Task: estimate the r2SCAN+rVV10 result for a Cs3GdF6(201) slab (space group Ia-3).
Answer: surface formation energy 0.37 J m⁻²

Q: What does r2SCAN meta-GGA give for an AcOF(0001) slab (space group R-3m)?
A: The surface formation energy is 0.40 J m⁻².

Q: What does r2SCAN+rVV10 give for a Ga2GeTe(101) slab (space group I-42d) (remark: may be polar)?
A: The surface formation energy is 0.84 J m⁻².

Task: estimate the r2SCAN meta-GGA result for a Sc5Pd4Pt5ZnSn4(01-13) slab (space group P3m1).
Answer: surface formation energy 1.33 J m⁻²

Q: What does r2SCAN+rVV10 give for a KW3Te3(32-50) slab (space group P63/m)?
A: The surface formation energy is 0.33 J m⁻².

Q: What does r2SCAN meta-GGA give for an In7Ga8Al16IrO48(100) slab (space group P2)?
A: The surface formation energy is 0.62 J m⁻².

Task: estimate the r2SCAN meta-GGA result for a SnGe4O9(20-1) slab (space group C2).
Answer: surface formation energy 1.09 J m⁻²

Task: estimate the r2SCAN meta-GGA result for the (310) surface of Cd4BeS5 (space group I-4).
Answer: surface formation energy 0.63 J m⁻²